First-principles data

orthorhombic CaMg8O9 in Immm by r2SCAN → formation enthalpy -3.0 eV per atom
Tm3SiN in Cmcm by r2SCAN → formation enthalpy -1.2 eV per atom
tetragonal ThMgAl in I4/mmm, ISPIN = 1 by r2SCAN → formation enthalpy -0.2 eV per atom
NaH4BO4 in C2 by r²SCAN+rVV10 → formation enthalpy -1.6 eV per atom; vs experiment: NaH4BO4 (P-1): formation enthalpy -378 kcal/mol (298 K)
rhombohedral Ni3Ga2Se2 in R-3m by r2SCAN → formation enthalpy -0.3 eV per atom
rhombohedral Fr4TlBr5 in R-3m by r²SCAN+rVV10 → formation enthalpy -1.7 eV per atom
hexagonal Tb3W2B10 in P6/mmm by PBE → formation enthalpy -0.5 eV per atom
tetragonal KCuTe in P4/nmm by r2SCAN → formation enthalpy -0.6 eV per atom
tetragonal LiZnInP2 in P-4m2 by r2SCAN → formation enthalpy -0.5 eV per atom
RaBaW2O8 in I-4 by HSE06 → formation enthalpy -2.7 eV per atom
tetragonal CaPd2Ge2 in I4/mmm by r2SCAN → formation enthalpy -0.7 eV per atom
PdI2Br2 in P2/c by rev-vdW-DF2 → formation enthalpy -0.2 eV per atom
trigonal SrZn2N2 in P-3m1 by r2SCAN → formation enthalpy -0.4 eV per atom
Li2CaSiS4 in I-42m by r²SCANh → formation enthalpy -1.5 eV per atom
monoclinic Zr2Sn3O10 in C2/m by r2SCAN → formation enthalpy -2.5 eV per atom
orthorhombic Li3B3N4 in Pbcm by r²SCANh → formation enthalpy -1.0 eV per atom
Sr2Ta2O7 in Cmc21 by PBEsol → formation enthalpy -3.1 eV per atom
LiMnF3 in P-1 by r2SCAN → formation enthalpy -3.0 eV per atom
monoclinic IrSeBr in C2/m by r²SCAN+rVV10 → formation enthalpy -0.3 eV per atom
Cs4Ni3F12 in P2/m by r²SCAN+U → formation enthalpy -2.5 eV per atom
hexagonal NaFe2Pd3 in P6/mmm by r2SCAN → formation enthalpy 0.1 eV per atom
ScMgAl2 in Fm-3m by r2SCAN → formation enthalpy -0.2 eV per atom
rhombohedral Ca4Mg4Co3H19 in R3m by r2SCAN → formation enthalpy -0.5 eV per atom
tetragonal Y5Mg3H8 in P4/mmm by r2SCAN → formation enthalpy -0.6 eV per atom